{"compound": "GaN (gallium mononitride)", "system": "iron-for-gallium substitution neighboring a sulfur-for-nitrogen substitution (Fe_Ga–S_N), charge 0, Cs symmetry, local vibrational mode: the 3rd highest of 3, in a phonon gap", "method": "r2SCAN", "remark": "its lab check passed, but had no case like this", "isotope shift of the harmonic wavenumber (³⁴S in place of ³²S at the defect's S) [cm-1]": -8.6}